Crystal & Symmetry & System & Method & Number of unpaired electrons in the +1 charge state & Number of unpaired electrons in the 0 charge state & Number of unpaired electrons in the -1 charge state \\
\hline
Ra2B5O9I & Pnn2 & iodine vacancy, Wyckoff position 2b at (0, 0.5, -0.13) & r2SCAN with HSE06 band edges & 0.00 & 1 & 0.00 \\